{"formula": "a free-standing (001) film of 6 cation layers cut from monoclinic (P21/c) Hf0.5Zr0.5O2", "case": "Hf and Zr in alternate planes, 2×1 cell, bare, doped with 2 N for O and 1 O vacancy per 53 Å² cell, dopants in the middle layers", "xc": "one-shot HSE06 on r2SCAN+rVV10 orbitals and geometries", "remark": "not checked against measurements; the doped film is only metastable; the k-mesh can miss a band edge", "ionisation energy (face with the higher vacuum level before doping) [eV]": 8.15, "ionisation energy (face with the lower vacuum level before doping) [eV]": 7.36, "electron affinity (face with the higher vacuum level before doping) [eV]": 3.97, "electron affinity (face with the lower vacuum level before doping) [eV]": 3.18, "calculated band gap (counting any surface states) [eV]": 4.18}